Computed values

Q: What does LDA give for Sn substituting for Ge in SrAuCuGe2 in I-4m2 (1 in 10)?
A: The density of states within about 0.4 eV of the Fermi level is 0.335 states/eV per atom.

Q: What does r2SCAN give for a neutral B vacancy (V_B) (site 1 of 3) in NbW2MoB4 in Amm2 (calculated in a cell of 24 atoms) (remark: doubtful: the average over energy may be far from the value at the Fermi level itself, and can even change the other way)?
A: The density of states within about 0.4 eV of the Fermi level is 0.373 states/eV per atom.

Task: estimate the BLYP result for a Ru-for-Ti substitution (Ru_Ti) (site 2 of 3) in titanium sesquisulfide (Ti2S3) in R-3 (1 out of 12).
Answer: density of states within about 0.4 eV of the Fermi level 0.646 states/eV per atom

Q: What does HISS give for CaAgGe2 in Pnma?
A: The density of states within about 0.4 eV of the Fermi level is 0.195 states/eV per atom.

Task: estimate the r²SCAN+D3(BJ) result for 4Ha-tantalum diselenide.
Answer: density of states within about 0.4 eV of the Fermi level 0.635 states/eV per atom

Task: estimate the TM result for a Hf-for-Ta substitution (Hf_Ta) (3-fold site) in Ta3AlC2 MAX phase (doped with 4.17% hafnium).
Answer: density of states within about 0.4 eV of the Fermi level 0.236 states/eV per atom

Q: What does r²SCAN+SOC give for an Y-for-Ca substitution (Y_Ca) in dicalcium cuprate (Ca2CuO3) in Immm (doped with 10% yttrium)?
A: The density of states within about 0.4 eV of the Fermi level is 0.174 states/eV per atom.

Q: What does r2SCAN give for a Hg-for-Al substitution (Hg_Al) (next to 9 Al and 3 Pt) in PtCu3Al3 in R3m (1 out of 12)?
A: The density of states within about 0.4 eV of the Fermi level is 0.331 states/eV per atom.

Task: estimate the r²SCAN+SOC result for a Hf-for-Y substitution (Hf_Y) (site 2 of 2) in Y3Zn2Ga4 in C2/m (1 out of 9).
Answer: density of states within about 0.4 eV of the Fermi level 0.430 states/eV per atom

Task: estimate the r2SCAN result for a Ba-for-Hf substitution (Ba_Hf) in Hf2Ge in I4/mcm (1 out of 16).
Answer: density of states within about 0.4 eV of the Fermi level 0.531 states/eV per atom

Q: What does LDA give for a neutral Ca vacancy (V_Ca) in ordered CaZnSi0.5Ge0.5 in P-6m2 (calculated in a cell of 24 atoms)?
A: The density of states within about 0.4 eV of the Fermi level is 0.402 states/eV per atom.

Q: What does r2SCAN give for a Mn-for-Nb substitution (Mn_Nb) in niobium monosulfide (NbS) in P3m1 (1 out of 18)?
A: The density of states within about 0.4 eV of the Fermi level is 0.555 states/eV per atom, the spin polarisation near the Fermi level is -3.60 %, the net spin moment of the cell is 3.38 μB and the largest spin moment on one atom is 3.959 μB.